Calculated properties

Within PBEsol+D3(BJ), a silicon-on-phosphorus substitution in ADP (H₆PNO₄) in I4̄2d, no. 122 (1 in 4) (remark: doubtful: it includes the strain energy of another functional's geometry) is found to have a ΔE_sub of 1.6 eV.